With r2SCAN+rVV10, we obtain for the band of the antisymmetric N-C stretch of CH3 bonded to N (mixed with the rock of CH3 bonded to N; the higher in wavenumber of 2 such; 2 modes per cell) at the reacting site after the step O-Mo(NMe2)3* → O-MoH(NMe2)2* + MeN=CH2 (earlier: Mo(NMe2)4 binds at O-H and loses NMe2 as HNMe2) on α-cristobalite SiO2(101) with 4.9 single silanols per nm² (1.6 nm² cell) (remark: such values missed their lab check in r2SCAN+rVV10; the product may have lower forms) a mean harmonic wavenumber weighted by IR intensity of 1178 cm⁻¹.